First-principles data

Q: What does r2SCAN+rVV10 give for rhombohedral Ca₂AuSi [R3m]?
A: The layer thickness between outermost atomic planes is 3.59 Å, the relaxation strain of the exfoliated layer is 1.6 %, the bulk layer spacing d is 7.41 Å and the shortest distance between atoms in adjacent layers is 4.32 Å.

Task: estimate the r2SCAN with HSE06 band edges result for an O vacancy in triclinic In(SeO₃)(OH) [P-1] (site 2i at 0.14 0.16 0.71) (remark: further charges may be stable).
Answer: (2+/+) level relative to the valence band maximum 1.23 eV, (2+/+) level's depth below the conduction band minimum 3.94 eV, (+/0) level relative to the valence band maximum 2.42 eV and donor ionization energy (+/0) 2.75 eV